According to r²SCAN+rVV10, Ba3Sb2F in Cmcm has a F 2p electron count per atom (filled states) of 5.7 and a normalized first moment of the occupied F 2p projected density of states about E_F of -6.25 eV.

According to DFT (r2SCAN), SrTi4As6O24 in R-3 has a Ti 3d electron count per atom (filled states) of 1.9, an occupied Ti 3d band centre relative to the VBM of -3.18 eV, an As 4s electron count per atom (filled states) of 0.5, an occupied As 4s band centre relative to the VBM of -8.22 eV, an As 4p electron count per atom (filled states) of 1.1 and an occupied As 4p band centre relative to the VBM of -4.52 eV.